Calculated properties

Formula & Symmetry & Case & Functional & Remark & Result \\
\hline
HfNb2Mo8 & C2/m & (100) face, 7.8 Å thick film & r2SCAN meta-GGA & - & average nearest-neighbor distance 2.667 Å; slab thickness between the outermost nuclei 6.750 Å; minimum atomic pair distance r_min 2.620 Å \\
BaCuSeF & P4/nmm & (100) surface, 8.3 Å film & DFT (PBEsol) & - & electron affinity (EA) 1.91 eV \\
Ga4BAs3Sb2 & R3m & neutral As vacancy defect (VAs) (site 1 of 3), 40-atom supercell, referenced to the pure elements & r2SCAN meta-GGA & doubtful & defect formation enthalpy ΔH_f 2.37 eV \\
Y4RuNi3 & P4/mmm & (110) face, 11.8 Å thick film & HSE06 hybrid DFT & doubtful: it includes the strain energy of another functional's geometry & surface energy σ 1.35 J/m^2 \\
hexagonal LaH3O3 & - & neutral Li in an interstitial position (Li_i), 28 atoms/cell & DFT (PBEsol) & doubtful: the cell isn't fully relaxed & total spin moment per cell 1 Bohr magnetons; maximum local spin moment 0.029 Bohr magnetons \\
BaYPt2 & P4/mmm & (110) face, 7.5 Å thick film & DFT-LDA & doubtful & density of states within about 0.2 eV of the Fermi energy 0.567 states/eV per atom \\
PdIn & C2/m & - & GAM & - & density of states within about 0.4 eV of the Fermi energy 0.377 states/eV per atom \\
TiPSe & Immm & - & DFT-LDA & - & density of states within about 0.2 eV of the Fermi energy 0.171 states/eV per atom \\
MnIr8 & I4/mmm & - & r2SCAN meta-GGA & - & density of states within about 0.4 eV of the Fermi energy 0.827 states/eV per atom; spin polarization near E_F 3.30 %; maximum local spin moment 3.373 Bohr magnetons \\
Ga4AlN2As3 & Cm & - & HSE06 hybrid DFT & - & density of states within about 0.4 eV of the Fermi energy 0.061 states/eV per atom \\
CaRu2P2 & I4/mmm & - & TM & - & density of states within about 0.4 eV of the Fermi energy 0.307 states/eV per atom \\
Hf2TiPt9 & P4/mmm & neutral N in an interstitial position (N_i), 24-atom supercell, referenced to the pure elements & TM & doubtful: it includes the strain energy of another functional's geometry & defect formation enthalpy ΔH_f 2.37 eV \\
Ca2CuN2 & I4/mmm & neutral Ca self-interstitial (Ca_i), 25 atoms/cell & r2SCAN meta-GGA & doubtful: the average over energy may be far from the value at the Fermi level itself, and can even change the other way & density of states within about 0.4 eV of the Fermi energy 0.558 states/eV per atom \\
LaRhGe & C2/m & - & r2SCAN meta-GGA & - & density of states within about 0.2 eV of the Fermi energy 0.448 states/eV per atom \\
RhNbO4 & P2/c & - & r2SCAN+D3(BJ) & - & hole effective mass m_h* harmonically averaged over directions 1.532 m₀ \\
Ti3Ta2NbRu6 & I4mm & neutral antisite Ti on the Ru sublattice (TiRu) (site 2 of 3), 24-atom supercell, referenced to the pure elements & DFT (PBEsol) & - & defect formation enthalpy ΔH_f -0.09 eV \\
BaInAs & Pnma & - & HSE06 hybrid DFT & - & density of states within about 0.4 eV of the Fermi energy 0.150 states/eV per atom \\
InSn2Sb & I-42d & (110) surface, 7.0 Å film & HSE06 hybrid DFT & - & density of states within about 0.2 eV of the Fermi energy 0.150 states/eV per atom \\
Pb4SnS4Se & C2/m & neutral H in an interstitial position (H_i), 30-atom supercell, referenced to the pure elements & DFT-LDA & doubtful: it includes the strain energy of another functional's geometry & defect formation enthalpy ΔH_f 1.03 eV \\
BaCuBiSe3 & P-1 & Co-for-Cu substitution (CoCu), 1/6 substitution & HSE06 hybrid DFT & - & calculated largest spacing between adjacent energy levels near the Fermi level 1.114 eV; calculated energy gap between occupied and unoccupied states 1.114 eV; total spin moment per cell 2 Bohr magnetons; maximum local spin moment 1.921 Bohr magnetons \\
MgAl2Se4 & R-3m & - & r2SCAN+D3(BJ) & - & hole effective mass m_h* harmonically averaged over directions 0.795 m₀ \\
Au4In4Bi3Sb & Cm & neutral In interstitial, 36-atom cell & DFT (PBEsol) & - & density of states within about 0.4 eV of the Fermi energy 0.417 states/eV per atom \\
BeTlSbCl6 & P3 & ultrathin sheet, 1L nanosheet & rVV10 & - & average electron effective mass 5.02 m₀ \\
Y2Ni3ZnGa4 & P-4m2 & neutral Ni vacancy defect (VNi) (5-fold site), 30-atom supercell, referenced to the pure elements & HSE06 hybrid DFT & doubtful: it includes the strain energy of another functional's geometry & defect formation enthalpy ΔH_f 0.96 eV \\